Calculated properties

Q: What does rev-vdW-DF2//r²SCAN+rVV10 give for the reaction Mo(cht)(CO)3 → C10H7MoO3* + H* (by C-H scission, on the surface's metal atoms; Mo(cht)(CO)3 = tricarbonyl(cycloheptatriene)molybdenum) at a full inhibitor layer of acetylacetone (enol) (bound by Hacac → C5H7O2* + ½ H2; 3.4 per nm²), less one molecule per cell, on clean TiN (100) facet (A = 1.78 nm² per cell) (remark: not checked against measurements; a product has no bond to the surface, and might desorb)?
A: The reaction energy (from the separated reactants to the adsorbed products) is 0.69 eV.